Crystal  System  Theory  Remark  Result
Si cluster model SiH₂(SiH₃)-H undergoing Si-H oxidation by peroxyacetic acid in water  pathway other than the lowest located, oxidation via two or more elementary steps, 3 additional waters treated explicitly, 1 molar etchant  r2SCAN-D4/SMD//B3LYP-D4  this method missed its lab check  Gibbs free energy barrier at 25 °C (largest rise from the reactants or any preceding minimum) 117.6 kJ/mol
aqueous OH⁻ cleavage of the Si-Sb bond of the Si(OH)₃-SbH₂ cluster, a model of antimony-doped silicon  3 extra explicit H2O, [etchant] = 1 M, associative pathway  PBE0-D3(BJ)/SMD//B3LYP-D4  this method missed its lab check  Gibbs free energy barrier at 25 °C (largest rise from the reactants or any preceding minimum) 57.8 kJ/mol; log₁₀(k_TST/s⁻¹) per bond (25 °C, [etchant] = 1 M) 2.7